HSE06 ΔSCF on r2SCAN geometries predicts that interstitial Ga in InGaZnO4 (P2/m) (Ga and Zn ordered in rows, charge +1, on the In site with 6 O at 2.15 to 2.21 Å, atom: Ga with 4 O at 1.91 to 1.99 Å and 1 In at 2.39 Å, part of the defect) (remark: such values missed their lab check, which had only other elements; metastable, as the same atoms form a lower defect) has a core-level Ga 2p binding-energy shift (relative to the perfect crystal) of -0.21 eV.